DFT results

With ωB97M-V//ωB97X-D3(BJ), we obtain for the gas-phase electron-impact dissociative ionization e + PH2(NCO) → PH(NCO)⁺ + H + 2e (remark: not checked against measurements) a thermochemical threshold energy at 0 K of 11.67 eV.

With PBE0-D3(BJ)//ωB97X-D3(BJ), we obtain for the gas-phase ion-pair formation e⁻ + Sn(allyl)Me3 → SnMe3⁺ + allyl⁻ + e⁻ (remark: not checked against measurements) a thermochemical threshold energy at 0 K of 8.12 eV.

With r²SCAN-D4//ωB97X-D3(BJ), we obtain for the gas-phase dissociative electron attachment e⁻ + TiBr2 → TiBr⁻ + Br (remark: not checked against measurements) a thermochemical threshold energy at 0 K of 3.43 eV.

With r²SCAN-D4//ωB97X-D3(BJ), we obtain for the gas-phase electron-impact dissociative ionization PHF + e⁻ → F⁺ + PH + 2e⁻ (remark: not checked against measurements) a thermochemical threshold energy at 0 K of 22.20 eV.

Calculations on the gas-phase dissociative ionization e⁻ + ReO2(OMe) → ReO2⁺ + OCH3 + 2 e⁻ with B2GP-PLYP-D3(BJ)//ωB97X-D3(BJ) (remark: not checked against measurements; a ground state's spin is unsure) yield a thermochemical threshold energy at 0 K of 14.01 eV.

Calculations on electron-impact ion-pair formation from gas-phase RuH2(CO)4 giving RuH(CO)4⁺ and H⁻ with B2GP-PLYP-D3(BJ)//ωB97X-D3(BJ) (remark: not checked against measurements) yield a thermochemical threshold energy at 0 K of 9.50 eV.

With r²SCAN-D4//ωB97X-D3(BJ), we obtain for the gas-phase ion-pair formation e⁻ + GeMe3I → GeMe2I⁺ + CH3⁻ + e⁻ (remark: not checked against measurements) a thermochemical threshold energy at 0 K of 10.02 eV.

Calculations on the gas-phase dissociative ionization e⁻ + InCl(NMe2)2 → InCl(NMe2) + NMe2⁺ + 2 e⁻ with ωB97M-V//ωB97X-D3(BJ) (remark: not checked against measurements; a ground state's spin is unsure; the ion is taken intact, though it has a lower isomer) yield a thermochemical threshold energy at 0 K of 11.03 eV.

With PBE0-D3(BJ)//ωB97X-D3(BJ), we obtain for the gas-phase dissociative ionization e⁻ + Ru(OAc)2 → Ru(OAc)⁺ + OAc + 2 e⁻ (remark: not checked against measurements) a thermochemical threshold energy at 0 K of 11.75 eV.

Calculations on the gas-phase dissociative ionization e⁻ + V(vinyl)Cl3 → VCl3 + C2H3⁺ + 2 e⁻ with CCSD(T)//ωB97X-D3(BJ) (remark: not checked against measurements; some of this molecule's thresholds have a large triples correction) yield a thermochemical threshold energy at 0 K of 10.95 eV.

With r²SCAN-D4//ωB97X-D3(BJ), we obtain for the gas-phase dissociative electron attachment e⁻ + RuCpCl → RuCp + Cl⁻ (remark: not checked against measurements) a thermochemical threshold energy at 0 K of 1.52 eV.

Calculations on the gas-phase dissociative electron attachment e⁻ + In(NH3) → In⁻ + NH3 with B2GP-PLYP-D3(BJ)//ωB97X-D3(BJ) (remark: not checked against measurements; an atom's spin-orbit lowering may be too small) yield a thermochemical threshold energy at 0 K of 0.04 eV.

Calculations on the gas-phase electron-impact dissociative ionization BF(NH3) + e⁻ → F⁺ + B(NH3) + 2e⁻ with ωB97M-V//ωB97X-D3(BJ) (remark: not checked against measurements) yield a thermochemical threshold energy at 0 K of 24.82 eV.

Calculations on the gas-phase dissociative ionization e⁻ + HfMeF2 → HfMeF⁺ + F + 2 e⁻ with CCSD(T)//ωB97X-D3(BJ) (remark: not checked against measurements) yield a thermochemical threshold energy at 0 K of 13.81 eV.

With PBE0-D3(BJ)//ωB97X-D3(BJ), we obtain for the gas-phase ion-pair formation e⁻ + nPrOH → C2H5⁻ + CH2OH⁺ + e⁻ (parent molecule: 1-propanol) (remark: not checked against measurements) a thermochemical threshold energy at 0 K of 11.51 eV.

Calculations on the gas-phase ion-pair formation e⁻ + HNMe2 → NMe2⁺ + H⁻ + e⁻ (parent molecule: dimethylamine) with PBE0-D3(BJ)//ωB97X-D3(BJ) (remark: not checked against measurements; a ground state's spin is unsure; the ion is taken intact, though it has a lower isomer) yield a thermochemical threshold energy at 0 K of 11.88 eV.

Calculations on the gas-phase dissociative ionization e⁻ + SiH2(py) → SiH(py) + H⁺ + 2 e⁻ (py: pyridine) with r²SCAN-D4//ωB97X-D3(BJ) (remark: not checked against measurements) yield a thermochemical threshold energy at 0 K of 16.47 eV.

Calculations on the gas-phase dissociative electron attachment e⁻ + BCl2(NHMe) → BCl(NHMe)⁻ + Cl with ωB97M-V//ωB97X-D3(BJ) (remark: not checked against measurements) yield a thermochemical threshold energy at 0 K of 4.50 eV.

Calculations on the gas-phase dissociative ionization e⁻ + MoCp(CO)(NO) → Mo(CO)(NO) + Cp⁺ + 2 e⁻ with PBE0-D3(BJ)//ωB97X-D3(BJ) (remark: not checked against measurements; the double hybrid and the other functionals disagree; a ground state's spin is unsure) yield a thermochemical threshold energy at 0 K of 12.66 eV.

With B2GP-PLYP-D3(BJ)//ωB97X-D3(BJ), we obtain for the gas-phase electron-impact dissociative ionization SO2Cl2 + e⁻ → O⁺ + SOCl2 + 2e⁻ (remark: not checked against measurements) a thermochemical threshold energy at 0 K of 17.55 eV.

With CCSD(T)//ωB97X-D3(BJ), we obtain for the gas-phase dissociative electron attachment e⁻ + RuCpH → RuH + Cp⁻ (remark: not checked against measurements; some of this molecule's thresholds have a large triples correction) a thermochemical threshold energy at 0 K of 2.27 eV.

With B2GP-PLYP-D3(BJ)//ωB97X-D3(BJ), we obtain for the gas-phase ion-pair formation e⁻ + PbH → Pb⁺ + H⁻ + e⁻ (remark: not checked against measurements) a thermochemical threshold energy at 0 K of 8.30 eV.

Calculations on gas-phase dissociative electron capture by [InH3(py)] producing H⁻ and neutral [InH2(py)] (py: pyridine) with r²SCAN-D4//ωB97X-D3(BJ) (remark: not checked against measurements) yield a thermochemical threshold energy at 0 K of 2.33 eV.

With PBE0-D3(BJ)//ωB97X-D3(BJ), we obtain for the gas-phase dissociative electron attachment e⁻ + MoO2ClBr → MoOClBr⁻ + O (remark: not checked against measurements) a thermochemical threshold energy at 0 K of 3.84 eV.